According to r2SCAN, AuHf4N3 in P63/mmc has a calculated energy band gap of 0.00 eV.
According to r2SCAN, MoNbPd4 in No. 47 has an avg. Bader charge (Nb) of 1.23 e, an avg. Bader charge (Mo) of 0.85 e and an avg. Bader charge (Pd) of -0.52 e.